| formula | case | theory | remark | result |
|---|---|---|---|---|
| Au_3 adsorbed on the (2×1) O/Mo(110) surface with 0.50 ML O in triply coordinated sites | best structure from the search, no reaction with the substrate | GGA-PBEsol | the same calculation in r2SCAN+rVV10 missed its lab check | energy gain per atom on clustering of isolated adatoms (positive if clustering is favorable) 0.20 eV; reaction energy for cluster(N) → cluster(N−1) + isolated adatom, all adsorbed 0.37 eV; excess energy per atom relative to the bulk metal 0.29 eV; cluster binding energy per atom with respect to atoms in vacuum (> 0 if bound) 3.45 eV |
| Mn6 cluster on Cu(100) | best structure from the search, no reaction with the substrate | GGA-PBEsol | the same calculation in r2SCAN+rVV10 missed its lab check; a larger cell may hold a lower, longer shape | energy gain per atom on clustering of isolated adatoms (positive if clustering is favorable) 0.51 eV; reaction energy for cluster(N) → cluster(N−1) + isolated adatom, all adsorbed 0.80 eV; cluster binding energy per atom with respect to atoms in vacuum (> 0 if bound) 3.56 eV; energy cost of dividing into two surface-bound clusters with 4 and 2 atoms 0.91 eV; energy cost of dividing into two surface-bound clusters with 3 and 3 atoms 1.20 eV |
| adsorbed molybdenum cluster of 2 atoms on clean GaN(10$\bar{1}$0) | best structure from the search, no reaction with the substrate | rev-vdW-DF2 | the same calculation in r2SCAN+rVV10 missed its lab check; the intact adatom is only metastable | energy gain per atom on clustering of isolated adatoms (positive if clustering is favorable) 1.12 eV; reaction energy for cluster(N) → cluster(N−1) + isolated adatom, all adsorbed 2.23 eV |
| a 4-atom Rh cluster on α-cristobalite SiO2(101) with 4.9 single silanols per nm² | lowest form found, unreacted with the surface | r2SCAN+rVV10 | this method missed its lab check; may include a change of the surface itself; the intact adatom is only metastable; rests on an intact structure that is metastable against reacting with the surface | energy gain per atom on clustering of isolated adatoms (positive if clustering is favorable) 1.52 eV; reaction energy for cluster(N) → cluster(N−1) + isolated adatom, all adsorbed 2.44 eV |
| 3-atom rhenium cluster supported on bare β-Si$_{3}$N$_{4}$(0001) | best structure from the search, no reaction with the substrate | rev-vdW-DF2 | the same calculation in r2SCAN+rVV10 missed its lab check; the surface is metastable, as it has a lower form | energy gain per atom on clustering of isolated adatoms (positive if clustering is favorable) 1.01 eV; excess energy per atom relative to the bulk metal 1.39 eV; cluster binding energy per atom with respect to atoms in vacuum (> 0 if bound) 6.69 eV |
| W_2 cluster on OH/H-terminated Si(100)-(2×1) (one OH and one H per dimer, all OH on the same side of the dimer row) | putative ground state, reactive adsorption included | HSE06+D3(BJ)//r2SCAN+rVV10 | the same calculation in r2SCAN+rVV10 missed its lab check; may include a change of the surface itself; an atom lies within the surface; the lowest form lies wholly beneath the top layer; it reacts with the surface, and a lower structure may well be missing | energy gain per atom on clustering of isolated adatoms (positive if clustering is favorable) 0.22 eV |
| Ni_3 cluster on TiN(111) with F at 100% of the next-layer N sites | best structure from the search, no reaction with the substrate | RPBE | the same calculation in r2SCAN+rVV10 missed its lab check; rests on an intact structure that is metastable against reacting with the surface; an idealized termination | energy gain per atom on clustering of isolated adatoms (positive if clustering is favorable) 0.86 eV; reaction energy for cluster(N) → cluster(N−1) + isolated adatom, all adsorbed 1.61 eV; excess energy per atom relative to the bulk metal 2.46 eV; cluster binding energy per atom with respect to atoms in vacuum (> 0 if bound) 1.68 eV |
| Bi5 cluster on Al(111) | best structure from the search, no reaction with the substrate | GGA-PBEsol | the same calculation in r2SCAN+rVV10 missed its lab check | energy gain per atom on clustering of isolated adatoms (positive if clustering is favorable) -0.08 eV; reaction energy for cluster(N) → cluster(N−1) + isolated adatom, all adsorbed -0.01 eV; cluster binding energy per atom with respect to atoms in vacuum (> 0 if bound) 3.16 eV; energy cost of dividing into two surface-bound clusters with 3 and 2 atoms 0.01 eV |
| adsorbed tin cluster of 5 atoms on clean GaAs(110) | best structure from the search, no reaction with the substrate | GGA-PBEsol | the same calculation in r2SCAN+rVV10 missed its lab check; the flat form isn't level | energy gain per atom on clustering of isolated adatoms (positive if clustering is favorable) 0.40 eV; reaction energy for cluster(N) → cluster(N−1) + isolated adatom, all adsorbed 0.69 eV; energy cost of dividing into two surface-bound clusters with 3 and 2 atoms 0.99 eV |
| Co_2 on clean rutile TiO$_{2}$(110) | best structure from the search, no reaction with the substrate | rev-vdW-DF2 | the same calculation in r2SCAN+rVV10 missed its lab check; an atom lies within the surface; the lowest form lies wholly beneath the top layer; depends on the slab's thickness | energy gain per atom on clustering of isolated adatoms (positive if clustering is favorable) -0.12 eV; reaction energy for cluster(N) → cluster(N−1) + isolated adatom, all adsorbed -0.24 eV; excess energy per atom relative to the bulk metal 2.00 eV; cluster binding energy per atom with respect to atoms in vacuum (> 0 if bound) 3.18 eV |
| adsorbed tin cluster of 5 atoms on clean TaC(100) | best structure from the search, no reaction with the substrate | r2SCAN+rVV10 | this method missed its lab check; a larger cell may hold a lower, longer shape | energy gain per atom on clustering of isolated adatoms (positive if clustering is favorable) -0.01 eV; reaction energy for cluster(N) → cluster(N−1) + isolated adatom, all adsorbed -0.02 eV; cluster binding energy per atom with respect to atoms in vacuum (> 0 if bound) 3.69 eV; energy cost of dividing into two surface-bound clusters with 3 and 2 atoms -0.17 eV |
| a 6-atom Au cluster on bare CoSi2(111), ending in a Si-Co-Si trilayer | lowest form found, unreacted with the surface | r2SCAN+rVV10 | this method missed its lab check | energy gain per atom on clustering of isolated adatoms (positive if clustering is favorable) -0.34 eV; excess energy per atom relative to the bulk metal -0.01 eV; cluster binding energy per atom with respect to atoms in vacuum (> 0 if bound) 3.82 eV; energy cost of dividing into two surface-bound clusters with 4 and 2 atoms 0.00 eV; energy cost of dividing into two surface-bound clusters with 3 and 3 atoms 0.07 eV |
| adsorbed bismuth cluster of 6 atoms on clean RuO$_{2}$(110) | best structure from the search, no reaction with the substrate | GGA-PBEsol | the same calculation in r2SCAN+rVV10 missed its lab check; a larger cell may hold a lower, longer shape; the slab's magnetism may be an artefact | energy gain per atom on clustering of isolated adatoms (positive if clustering is favorable) 0.48 eV; reaction energy for cluster(N) → cluster(N−1) + isolated adatom, all adsorbed 0.54 eV; cluster binding energy per atom with respect to atoms in vacuum (> 0 if bound) 3.21 eV; energy cost of dividing into two surface-bound clusters with 4 and 2 atoms 0.06 eV; energy cost of dividing into two surface-bound clusters with 3 and 3 atoms -0.05 eV |
| Mg_6 adsorbed on a 2D h-BN monolayer | best structure from the search, no reaction with the substrate | HSE06+D3(BJ)//r2SCAN+rVV10 | the same calculation in r2SCAN+rVV10 missed its lab check; a larger cell may hold a lower, longer shape | energy gain per atom on clustering of isolated adatoms (positive if clustering is favorable) 0.28 eV; cluster binding energy per atom with respect to atoms in vacuum (> 0 if bound) 0.54 eV; energy cost of dividing into two surface-bound clusters with 4 and 2 atoms 0.52 eV |
| a 4-atom Zn cluster on monolayer MoSe2 | lowest form found, unreacted with the surface | rev-vdW-DF2 | the same calculation in r2SCAN+rVV10 missed its lab check | energy gain per atom on clustering of isolated adatoms (positive if clustering is favorable) 0.14 eV; reaction energy for cluster(N) → cluster(N−1) + isolated adatom, all adsorbed 0.19 eV; excess energy per atom relative to the bulk metal 0.80 eV; cluster binding energy per atom with respect to atoms in vacuum (> 0 if bound) 0.30 eV; energy cost of dividing into two surface-bound clusters with 2 and 2 atoms 0.38 eV |
| adsorbed magnesium cluster of 6 atoms on clean MgO(100) | best structure from the search, no reaction with the substrate | GGA-PBEsol | the same calculation in r2SCAN+rVV10 missed its lab check; a larger cell may hold a lower, longer shape | energy gain per atom on clustering of isolated adatoms (positive if clustering is favorable) 0.35 eV; reaction energy for cluster(N) → cluster(N−1) + isolated adatom, all adsorbed 0.59 eV; excess energy per atom relative to the bulk metal 0.90 eV; cluster binding energy per atom with respect to atoms in vacuum (> 0 if bound) 0.82 eV; energy cost of dividing into two surface-bound clusters with 4 and 2 atoms 0.87 eV; energy cost of dividing into two surface-bound clusters with 3 and 3 atoms 1.10 eV |